DFT results

| formula | method | remark | enthalpy of reaction at 298 K [kJ/mol] |
|---|---|---|---|
| abstraction WCl5(g) + H(g) → WCl4(g) + HCl(g) | PW6B95-D3(BJ)//ωB97X-D3(BJ) | the same calculation in ωB97M-V missed its lab check on transition metals' reaction enthalpies; strong spin-orbit coupling is left out | -168.0 |